Simulation summary

DFT-PBEsol run on SnY₂La₂GeO (Cmcm) finished: volume = 24.8 Å³ per atom
mBEEF run on SnPd₂Y (P6₃/mmc), (10-10) slab, 3.9 Å film (remark: doubtful) finished: density of states N(E) averaged over approximately EF ± 0.2 eV = 0.580 states/eV per atom
vdW-DF3-opt2 run on ZnTe (P-3m1), neutral antisite Zn on the Te sublattice, 36-atom cell finished: calculated largest eigenvalue gap in the neighborhood of the Fermi level = 0.550 eV, calculated electronic gap between occupied and empty levels = 0.000 eV; vs experiment: undoped ZnTe (cubic, F-43m): band gap = 2.26 eV (300 K)
DFT-PBEsol run on RuRhGa2 (P4/mmm), neutral Rh-on-Ga antisite, 32-atom cell finished: density of states N(E) averaged over approximately EF ± 0.4 eV = 0.512 states/eV per atom
DFT-PBEsol run on Y₅GeTe₄ (I4/m), (001) slab, 6.0 Å film finished: vacuum work function = 3.46 eV
HSEsol+SOC run on ordered In₀.₄Ga₀.₆P (I-4m2), (100) slab, 4.0 Å film finished: CBM depth below vacuum = 3.57 eV
DFT-PBEsol run on BiTl₅Te₄, (110) film, about 9 Å thick (on the ordered crystal's own axes), with Ag for the outermost Tl finished: CBM depth below vacuum = 3.85 eV
DFT-PBEsol run on Sc₂Ge₂Te₅ (Cm), (010) slab, 11.7 Å film finished: valence band maximum below the vacuum level = 4.89 eV